First-principles data

Task: estimate the HSE06 ΔSCF on r2SCAN geometries result for the metal atom (of those within 4 Å) whose 1s level changes most at interstitial H (charge +1) in amorphous InGaZnO4 of low density (5.24 g/cm³) (remark: not checked against measurements; a learned potential made the glass; some sites aren't minima in HSE06).
Answer: Ga 2p ΔBE spread (1σ over the 11 selected sites that are Ga) 0.24 eV